DFT results

When an In atom (bonded to 5 O; 3.44 Å from the defect) at an O vacancy with one H 2.1 Å away (charge -1; as H on metal; the missing O was bonded to 2 In and 2 Zn; the metals nearest to the vacant site are In at 1.4 Å, Zn at 2.2 Å, Zn at 2.6 Å, Zn at 2.7 Å and In at 2.7 Å) in amorphous In-Ga-Zn oxide (In:Ga:Zn = 5:1:6) is calculated with LAK on r²SCAN geometries (remark: such values missed their lab check, which had only other elements; a learned potential made the glass; the structure isn't a minimum in HSE06; it may ionize in a larger cell; metals trap two of the electrons, and in HSE06 such forms are almost never as stable as charge +1), the QCC C_Q for In-115 is 125 MHz.
We ran DFT-PBEsol on the band of the Hf-N stretch of N bonded to two C and Hf (mixed with the rock of CH3 bonded to C; 2 modes per cell) at the reacting site after the step Si-H* + Hf(NEtMe)4 → Si-Hf(NEtMe)3* + HNEtMe on H/Si(111) at 1 ML coverage (one H atop each surface Si) (1.2 nm² per periodic cell) (remark: the product may have lower forms) and found that its d_avg of the bonds involved in the stretching mode is 2.007 angstrom.